Simulation summary

CaB₄ (P4/mbm, No. 127) by r²SCAN (remark: +1.03 eV and +0.97 eV on other faces) -> r2SCAN adsorption energy of H relative to that of Cl 0.64 eV
Ta4C3 (R3m) by r²SCAN (remark: +1.31 eV on another face) -> r2SCAN adsorption energy of H relative to that of Cl 1.61 eV
Ta3C (R-3m) by r²SCAN (remark: +1.80 eV and +1.41 eV on other faces) -> r2SCAN adsorption energy of H relative to that of Cl 1.42 eV